First-principles data

Compound	Symmetry	System	Method	Remark	Result
YAgS2 (yttrium silver sulfide)	C2, #5	(100) face, 6.6 Å thick film	GGA-PBEsol	-	surface energy σ 0.54 J/m2
intermetallic Mg6Ag2Ga	P-3m1, #164	neutral missing Ag atom, 36-atom simulation cell	LAK	-	electronic DOS in a window of about ±0.4 eV centered on the Fermi energy 0.280 states/eV per atom
ZrAlMoN3 (zirconium aluminum molybdenum nitride)	I4mm, #107	(110) face, 8.6 Å thick film	LDA	-	E_vac − E_F 3.43 eV
SrCaY4S8	R3m	neutral Sr-on-Y antisite (6-fold site), 28-atom cell	r²SCAN	-	net magnetic moment of the simulation cell (spin only) 1 μB; maximum site-projected spin moment 0.155 μB
SrNiGe2 (strontium nickel germanide)	R-3m, #166	neutral antisite Ge on the Ni sublattice, 32-atom supercell, elemental reference states	HSE06	doubtful: it includes the strain energy of another functional's geometry	energy of formation 1.61 eV
RbNiC2N2Cl	I4/mmm	-	LDA	-	maximum site-projected spin moment 1.426 μB
Pt2Cu5Ge (platinum copper germanide)	Pbam, #55	(100) face, 13.1 Å thick film	GGA-PBEsol	-	E_vac − E_F 4.72 eV
Ca2YCu4Ge4	C2/m	Hf substituting for Ca, 1 in 6	HSE12s	-	electronic DOS in a window of about ±0.4 eV centered on the Fermi energy 0.287 states/eV per atom
intermetallic Ti5MoCu2	I4/mmm, #139	-	PET-MAD-S 1.6 (machine-learned potential)	-	E_f -0.08 eV per atom
ScAu2Si (scandium gold silicide)	Cmcm, #63	(110) face, 11.1 Å thick film	r²SCAN	-	electronic DOS in a window of about ±0.2 eV centered on the Fermi energy 0.484 states/eV per atom
intermetallic NbRhAu(110)	I4mm, #107	11.9 Å thick film	WC	doubtful: it includes the strain energy of another functional's geometry	surface energy σ 1.72 J/m2
NaScP2S6	Fdd2, #43	I on the S site (site 2 of 3), 1/24 substitution	LDA	doubtful: it includes the strain energy of another functional's geometry	energy of substitution 0.87 eV
intermetallic IrPt3Ni3(10-11)	R-3, #148	11.0 Å thick film	PBEsol+DMFT	-	largest screened d-shell local moment in the paramagnetic phase 0.398 μB; maximum instantaneous local moment of a d shell 1.077 μB; mass enhancement factor 1.494
intermetallic Ru5Ni3(11-20)	P-6m2, #187	6.6 Å thick film	r²SCAN	-	calculated band gap 0.00 eV
L12 Au3Cu	-	Zn on the Au site, 1/24 substitution	r²SCAN	-	energy of substitution -0.44 eV
FeSi2	Cmce	F substituting for Si (site 1 of 2), 1 in 16	GGA-PBEsol	-	a-axis lattice constant 9.780 angstrom; b 7.768 angstrom; c 7.721 angstrom; avg. dopant–NN distance (9 neighbors) 2.504 angstrom; per-atom volume change ΔV/V_0 0.415 %